At the optB88-vdW on rev-vdW-DF2 geometries level, an ordered monolayer of the phosphonic acid C8H19O3P (R-PO(OH)2 → RPO3* + H2, R = octyl) on clean Rh(111) (3.22 × 10¹⁴ molecules/cm², 1 per cell) (remark: not checked against measurements; noisy by about 0.05 eV) shows a φ (uncoated substrate) of 5.46 eV. According to optB88-vdW on rev-vdW-DF2 geometries, an ordered monolayer of the thiol C8H18S (R-SH → RS* + ½ H2, R = octyl) on bare WC(0001), ending in W (4.55 × 10¹⁴ molecules/cm², 1 per cell) (remark: not checked against measurements; noisy by about 0.05 eV) has a φ (uncoated substrate) of 5.07 eV. According to r2SCAN+rVV10 on rev-vdW-DF2 geometries, an ordered monolayer of the carboxylic acid C13H23F3O2 (R-COOH → RCOO* + ½ H2, R = 12,12,12-trifluorododecyl) on bare Ta(110) (3.26 molecules per nm², 1 per cell) (remark: not checked against measurements) has a φ (uncoated substrate) of 5.00 eV. According to optB88-vdW on rev-vdW-DF2 geometries, an ordered monolayer of the alcohol C12H26O (R-OH → RO* + ½ H2, R = dodecyl) on clean Ag(111) (4.63 × 10¹⁴ molecules/cm², 1 per cell) (remark: not checked against measurements; noisy by about 0.05 eV) has a φ (uncoated substrate) of 4.80 eV. According to r2SCAN+rVV10 on rev-vdW-DF2 geometries, an ordered monolayer of the carboxylic acid C7H6O2 (R-COOH → RCOO* + ½ H2, R = phenyl) on clean Cu(110) (3.72 × 10¹⁴ molecules/cm², 1 per cell) (remark: not checked against measurements) has a φ (uncoated substrate) of 4.55 eV. At the optB88-vdW on rev-vdW-DF2 geometries level, an ordered monolayer of the alkyne C6H10 (R-C≡CH → RCC* + ½ H2, R = butyl) on clean Au(111) (3.92 × 10¹⁴ molecules/cm², 2 per cell) (remark: not checked against measurements; noisy by about 0.05 eV; without the herringbone reconstruction) shows a φ (uncoated substrate) of 5.51 eV. According to optB88-vdW on rev-vdW-DF2 geometries, an ordered monolayer of the thiol C7H8S (R-SH → RS* + ½ H2, R = benzyl) on clean Pt(111) (4.28 × 10¹⁴ molecules/cm², 2 per cell) (remark: not checked against measurements; noisy by about 0.05 eV) has a φ (uncoated substrate) of 5.99 eV. According to optB88-vdW on rev-vdW-DF2 geometries, an ordered monolayer of the thiol C6H6S (R-SH → RS* + ½ H2, R = phenyl) on clean θ-TaN(0001) slab terminated in Ta (3.84 × 10¹⁴ molecules/cm², 2 per cell) (remark: not checked against measurements; noisy by about 0.05 eV) has a φ (uncoated substrate) of 5.26 eV. According to optB88-vdW on rev-vdW-DF2 geometries, an ordered monolayer of the phosphonic acid C11H26NO3P (R-PO(OH)2 → RPO3H* + ½ H2, R = 11-aminoundecyl) on clean W(110) (3.54 × 10¹⁴ molecules/cm², 1 per cell) (remark: not checked against measurements; noisy by about 0.05 eV) has a φ (uncoated substrate) of 5.06 eV. At the optB88-vdW on rev-vdW-DF2 geometries level, an ordered monolayer of the phosphonic acid C10H6F17O3P (R-PO(OH)2 → RPO3H* + ½ H2, R = 1H,1H,2H,2H-perfluorodecyl) on bare Al(111) (2.9 molecules per nm², 1 per cell) (remark: not checked against measurements; noisy by about 0.05 eV) shows a φ (uncoated substrate) of 4.20 eV. According to rev-vdW-DF2, an ordered monolayer of the thiol C4H10S (R-SH → RS* + ½ H2, R = butyl) on bare Ti(0001) (5.39 molecules per nm², 2 per cell) (remark: not checked against measurements; r2SCAN+rVV10's magnetism here may be an artefact) has a φ (uncoated substrate) of 4.58 eV. According to rev-vdW-DF2, an ordered monolayer of the thiol C6HF5S (R-SH → RS* + ½ H2, R = pentafluorophenyl) on clean Ir(111) (3.14 × 10¹⁴ molecules/cm², 2 per cell) (remark: not checked against measurements) has a φ (uncoated substrate) of 5.79 eV. At the optB88-vdW on rev-vdW-DF2 geometries level, an ordered monolayer of the alkyne C14H26 (R-C≡CH → RCC* + ½ H2, R = dodecyl) on clean Ni(111) (5.5 × 10¹⁴ molecules/cm², 2 per cell) (remark: not checked against measurements; noisy by about 0.05 eV) shows a φ (uncoated substrate) of 5.39 eV. At the optB88-vdW on rev-vdW-DF2 geometries level, an ordered monolayer of the thiol C10H5F17S (R-SH → RS* + ½ H2, R = 1H,1H,2H,2H-perfluorodecyl) on clean Pd(111) (2.54 × 10¹⁴ molecules/cm², 1 per cell) (remark: not checked against measurements; r2SCAN+rVV10's magnetism here may be an artefact; noisy by about 0.05 eV) shows a φ (uncoated substrate) of 5.58 eV. At the optB88-vdW on rev-vdW-DF2 geometries level, an ordered monolayer of the carboxylic acid C7HF5O2 (R-COOH → RCOO* + ½ H2, R = pentafluorophenyl) on bare RuAl(110) (2.66 molecules per nm², 1 per cell) (remark: not checked against measurements; r2SCAN+rVV10's magnetism here may be an artefact; noisy by about 0.05 eV) shows a φ (uncoated substrate) of 4.91 eV. According to optB88-vdW on rev-vdW-DF2 geometries, an ordered monolayer of the alcohol C12H26O (R-OH → RO* + H*, R = dodecyl, H* on a surface anion) on adsorbate-free RuO2(110) (5.1 × 10¹⁴ molecules/cm², 2 per cell) (remark: not checked against measurements; r2SCAN+rVV10's magnetism here may be an artefact; noisy by about 0.05 eV) has a φ (uncoated substrate) of 5.75 eV. At the optB88-vdW on rev-vdW-DF2 geometries level, an ordered monolayer of the carboxylic acid C5H10O2 (R-COOH → RCOO* + ½ H2, R = butyl) on bare CoSi2(111), ending in a Si-Co-Si trilayer (3.28 × 10¹⁴ molecules/cm², 2 per cell) (remark: not checked against measurements; noisy by about 0.05 eV) shows a φ (uncoated substrate) of 5.31 eV. At the optB88-vdW on rev-vdW-DF2 geometries level, an ordered monolayer of the thiol C6H5F9S (R-SH → RS* + ½ H2, R = 1H,1H,2H,2H-perfluorohexyl) on adsorbate-free NiAl(110) (3.46 × 10¹⁴ molecules/cm², 2 per cell) (remark: not checked against measurements; noisy by about 0.05 eV) shows a φ (uncoated substrate) of 4.89 eV. At the optB88-vdW on rev-vdW-DF2 geometries level, an ordered monolayer of the phosphonic acid C11H23O3P (R-PO(OH)2 → RPO3H* + ½ H2, R = undec-10-enyl) on adsorbate-free TiN(100) (4.48 × 10¹⁴ molecules/cm², 2 per cell) (remark: not checked against measurements; noisy by about 0.05 eV) shows a φ (uncoated substrate) of 3.19 eV. At the optB88-vdW on rev-vdW-DF2 geometries level, an ordered monolayer of the thiol C4H10S (R-SH → RS* + ½ H2, R = butyl) on adsorbate-free TiC(100) (3.57 × 10¹⁴ molecules/cm², 1 per cell) (remark: not checked against measurements; noisy by about 0.05 eV) shows a φ (uncoated substrate) of 4.70 eV.